Calculated properties

Task: estimate the LDA result for Hf4C3N (space group Pm-3m).
Answer: electronic density of states near the Fermi level (within about 0.2 eV) 0.174 states/eV per atom

Q: What does PBEsol give for Ti2Au3In3 (space group Amm2)?
A: The E_form is -0.22 eV per atom.

Task: estimate the PBEsol result for Ba3SnNb2O9 (space group P-3m1) (+0.75% shear strain between [11-20] and [1-100]).
Answer: average nearest-neighbor distance ⟨dNN⟩ 2.169 Å, distance from oxygen to the closest atom in its first coordination shell 1.903 Å and distance from O to its farthest first-shell neighbor 2.122 Å

Task: estimate the PBE+U result for Li4VO4F (space group Cc).
Answer: magnetic moment per atom 0.00 μB/atom

Q: What does MACE-MPA-0 (machine-learned potential) give for LiCo2Sn (space group Fm-3m)?
A: The E_form is -0.04 eV per atom.

Task: estimate the PBEsol result for GeSiCSn (space group P3m1) (+3.6% uniaxial strain along [0001]).
Answer: theoretical band gap 0.00 eV

Task: estimate the PBEsol+SOC result for Ga3AlN2As2 (space group Cmm2) (+2% biaxial strain in the (001) plane).
Answer: theoretical band gap 0.00 eV

Task: estimate the PBE+D3(BJ) result for InTaAs2Cl2 (space group Pm) (-1.6% biaxial strain in the (001) plane).
Answer: theoretical band gap 0.00 eV

Q: What does PBEsol give for YGa2AlN4 (space group P-42m)?
A: The me* is 0.20 m_0.

Q: What does PBEsol give for ScInN2 (space group P-6m2)?
A: The lowest optical-branch frequency at the BZ center (negative for an imaginary mode) is 165.0 cm⁻¹.

Task: estimate the PW91 result for AuCu3-type YIn3.
Answer: electronic density of states near the Fermi level (within about 0.2 eV) 0.459 states/eV per atom, isotropic shear modulus μ (Hill approximation) 24.16 GPa, Hill-averaged Young's modulus 63.07 GPa, stiffness matrix element C11 84.51 GPa, stiffness matrix element C12 38.69 GPa and stiffness matrix element C44 25.03 GPa

Task: estimate the revTPSS result for rutile VO2.
Answer: electronic density of states near the Fermi level (within about 0.2 eV) 0.479 states/eV per atom, spin polarization around the Fermi energy 99.80 % and largest local magnetic moment (spin contribution) 1.068 μ_B

Q: What does rVV10 give for Mn2AsBr (space group P3m1)?
A: The magnetic moment per atom is 0.00 μB/atom.

Q: What does PBEsol give for CdHgTe2 (space group P3m1) (+1% biaxial strain in the (0001) plane)?
A: The lattice parameter a is 4.631 Å, the length of lattice vector c is 7.460 Å, the mass per unit volume is 6.810 g/cm3, the average nearest-neighbor distance ⟨dNN⟩ is 2.820 Å, the distance from mercury to the closest atom in its first coordination shell is 2.829 Å and the distance from Hg to its farthest first-shell neighbor is 2.830 Å.

Task: estimate the LDA result for Mg3ZnO4 (space group Pm-3m).
Answer: theoretical band gap 2.08 eV

Task: estimate the HSE06@PBE result for Al5Sb4As (space group I-4).
Answer: theoretical band gap 1.76 eV

Experiment gives unstrained PbTiO3 (tetragonal, P4mm) a highest zone-centre phonon of 794 cm⁻¹ (single crystal, A1(LO3) mode, Raman).
Task: estimate the PBEsol result for tetragonal PbTiO3 (space group P4mm) (+3% biaxial strain in the (110) plane) (remark: without LO-TO splitting).
Answer: highest optical phonon frequency at Γ 692 cm⁻¹

Q: What does r²SCAN give for GaLu3O6 (space group R3)?
A: The me* is 0.38 m_0.

Task: estimate the r²SCAN result for Si5C4Ge (space group Imm2) (-3% uniaxial strain along [010], other dimensions held).
Answer: average nearest-neighbor distance ⟨dNN⟩ 1.920 Å, distance from silicon to the closest atom in its first coordination shell 1.870 Å and distance from Si to its farthest first-shell neighbor 1.924 Å

Q: What does PBE+D3(BJ) give for InGaAlAs3 (space group P1) (remark: doubtful: it includes the strain energy of another functional's geometry)?
A: The E_form is -0.31 eV per atom.

Task: estimate the PBEsol result for PdPt2Ni2 (space group Imm2).
Answer: mean atomic volume 13.3 Å³ per atom

Task: estimate the PBE result for θ-TaN (space group P-6m2) (+1% biaxial strain in the (0001) plane).
Answer: electronic density of states near the Fermi level (within about 0.2 eV) 0.035 states/eV per atom, strain energy Es 4.838 meV per atom and mean in-plane normal stress in the tension-positive convention 7.542 GPa

Q: What does HSE06@PBE give for PBr3 (space group P63)?
A: The theoretical band gap is 3.94 eV.

Task: estimate the r²SCAN result for CsMnH3 (space group Pm-3m).
Answer: directionally averaged hole effective mass (harmonic mean) 3.784 m_0 and largest local magnetic moment (spin contribution) 4.384 μ_B